clean m-HfO2(001), S atom (bonded to 2 H, and to Hf of the surface; donating an H bond to O) of intact adsorbed H2S, adsorbed at an areal density of 0.95/nm² / r²SCAN+rVV10 (remark: the surface is metastable, as it has a lower form; at best metastable, as a reacted form is lower) / minimum S–H bond length: 1.35 angstrom / longest S–H bond length: 1.37 angstrom / S–Hf(surf) bond length: 2.75 angstrom / length of the hydrogen bond donated to oxygen, measured between H and the acceptor: 1.89 angstrom / height above the topmost non-hydrogen atom of the adsorbate-free surface: 1.6 angstrom